First-principles data

| Crystal | Space group | Case | Theory | Remark | Result |
|---|---|---|---|---|---|
| Al4Cu2Rh | #65 | - | DFT (LDA) | - | DOS near EF (about ±0.2 eV) 0.238 states/eV per atom |
| Au3CuAg2 | C2/m | +3% uniaxial strain along [010], other dimensions held | HSE12s+SOC | - | DOS near EF (about ±0.2 eV) 0.223 states/eV per atom; energy relative to the unstrained structure 6.762 meV/atom; stress along the uniaxial loading direction (positive for tension) 3.775 GPa |
| CaCuO2 | #123 | - | DFT-PBEsol | - | DOS near EF (about ±0.2 eV) 0.175 states/eV per atom; average electron speed at the Fermi level 6.709 10⁵ m/s; isotropically averaged Drude plasma energy 4.352 eV; free-carrier plasma energy in the ab plane 5.312 eV; Drude plasma frequency for light polarized along c 0.616 eV; orientation-averaged ρλ product 18.29 10⁻¹⁶ Ω m² |
| Hf4ScTi | #38 | - | optB86b-vdW | - | DOS near EF (about ±0.2 eV) 0.765 states/eV per atom |
| CrB-type yttrium monosilicide | - | uniaxial strain ∥ [100]: +1.6% | DFT-r2SCAN | - | DOS near EF (about ±0.2 eV) 0.475 states/eV per atom; average electron speed at the Fermi level 4.784 10⁵ m/s; energy relative to the unstrained structure 2.469 meV/atom; stress along the uniaxial loading direction (positive for tension) 2.297 GPa |
| V3W2Al | P4/mmm | - | r2SCAN+SOC | - | DOS near EF (about ±0.2 eV) 0.717 states/eV per atom |
| TiAgZn | P-6m2 | - | r2SCAN-L | - | DOS near EF (about ±0.2 eV) 0.712 states/eV per atom; average electron speed at the Fermi level 3.171 10⁵ m/s |
| CGe2Si4Sn | #6 | under biaxial strain of -1% in the (001) plane | AM05 | - | DOS near EF (about ±0.2 eV) 0.134 states/eV per atom |
| zinc selenide | #225 | (001)-plane biaxial strain: +3%, cell clamped out of plane | DFT-HSE06 | - | DOS near EF (about ±0.2 eV) 0.175 states/eV per atom; average electron speed at the Fermi level 3.716 10⁵ m/s; energy relative to the unstrained structure 17.34 meV/atom; average in-plane normal stress (+ tensile, − compressive) 4.460 GPa |
| HfPtZr | #129 | in the ZrTiPt lattice | MS2 | doubtful | DOS near EF (about ±0.2 eV) 0.487 states/eV per atom |
| Al4AsTe3 | #139 | - | DFT-PBEsol | - | DOS near EF (about ±0.2 eV) 0.309 states/eV per atom; Voigt–Reuss–Hill shear modulus 32.05 GPa; VRH Young's modulus 82.78 GPa; elastic stiffness coefficient c11 136.2 GPa; elastic stiffness coefficient c12 30.22 GPa; elastic stiffness coefficient c13 37.50 GPa |
| yttrium dialuminide | #191 | - | DFT-PBEsol | doubtful | DOS near EF (about ±0.2 eV) 0.374 states/eV per atom |
| Co5Nb | #189 | - | LDA (VWN) | - | DOS near EF (about ±0.2 eV) 1.234 states/eV per atom; spin polarization P close to the Fermi level -10.71 %; maximum atom-resolved spin moment 0.857 μB |
| ordered Ba0.5Ca0.5ZnGa | #164 | - | optB88-vdW | - | DOS near EF (about ±0.2 eV) 0.448 states/eV per atom |
| As4Ta3W | #5 | - | r2SCAN+SOC | - | DOS near EF (about ±0.2 eV) 0.405 states/eV per atom |
| RhTe2Ti6 | #189 | - | DFT-PBEsol | - | DOS near EF (about ±0.2 eV) 0.865 states/eV per atom; Voigt–Reuss–Hill shear modulus 59.95 GPa; VRH Young's modulus 156.7 GPa; elastic stiffness coefficient c11 215.3 GPa; elastic stiffness coefficient c12 110.8 GPa; elastic stiffness coefficient c13 94.41 GPa |
| omega-phase titanium | - | uniaxial strain ∥ [0001]: -0.75% | DFT (LDA) | - | DOS near EF (about ±0.2 eV) 1.041 states/eV per atom; average electron speed at the Fermi level 2.198 10⁵ m/s; energy relative to the unstrained structure 0.720 meV/atom; stress along the uniaxial loading direction (positive for tension) -1.806 GPa |
| Y4AuZn | P4/mmm | - | DFT (LDA) | - | DOS near EF (about ±0.2 eV) 1.499 states/eV per atom |
| Ag3Te2 | #164 | - | r2SCAN+D4 | - | DOS near EF (about ±0.2 eV) 0.399 states/eV per atom |
| body-centered tetragonal indium | - | uniaxial strain ∥ [110]: +0.8% | DFT-HSE06 | - | DOS near EF (about ±0.2 eV) 0.371 states/eV per atom; average electron speed at the Fermi level 18.01 10⁵ m/s |
| Al2MoPt | #123 | in the MoCuAl2 lattice | DFT (LDA) | - | DOS near EF (about ±0.2 eV) 0.741 states/eV per atom; average electron speed at the Fermi level 3.063 10⁵ m/s |
| AlC2GeNb4 | #187 | - | rSCAN | - | DOS near EF (about ±0.2 eV) 0.351 states/eV per atom |
| Hf2NbPt | #225 | - | WC | - | DOS near EF (about ±0.2 eV) 1.038 states/eV per atom; average electron speed at the Fermi level 2.870 10⁵ m/s |
| NbSi2Ti2 | #127 | uniaxial strain ∥ [110]: +3% | WC | - | DOS near EF (about ±0.2 eV) 0.474 states/eV per atom; energy relative to the unstrained structure 11.27 meV/atom; stress along the uniaxial loading direction (positive for tension) 7.688 GPa |